{"compound": "GeSi₈Sn", "space_group": "Imm2", "method": "PET-OMat-S (machine-learned potential)", "ΔEf [eV atom⁻¹]": 0.06}